Within r2SCAN+rVV10, the band of the antisymmetric Mo-F stretch of F bonded to Mo (mixed with the bend of OH bonded to two Al; the higher in wavenumber of 2 such; one mode per cell) at the reacting site after the step O-H* + MoF6 → O-MoF5* + HF on hydroxyl-terminated α-Al2O3(0001) (15.3 μ-OH/nm²) (in-plane cell area of 1.4 nm²) (remark: such values missed their lab check in r2SCAN+rVV10; the product may have lower forms; less sure, as it couples to atoms that were held) is found to have a harmonic wavenumber of 610 cm-1.